Simulation summary

formula  space group  case  theory  result
Mg₃HfZr₁₂  No. 123  point defect Hfᵢ[0], 32-atom cell, from the pure elements  DFT-PBEsol  ΔEf 4.07 eV
V₄Ni₅  No. 139  point defect Cu_Ni (next to 8 Ni and 4 V), 1 in 15  DFT-r2SCAN  electronic density of states near the Fermi level (within about 0.4 eV) 1.104 states/eV per atom